{"formula": "amorphous InGaZnO4 (cooled at 3 K/ps)", "case": "O atom (bonded to 1 In and 3 Zn at 1.97 to 2.17 Å), defect-free, quenched sample 7", "xc": "HSE06 on r2SCAN geometries", "remark": "such values missed their lab check; a learned potential made the glass", "¹⁷O C_Q [MHz]": -2.65}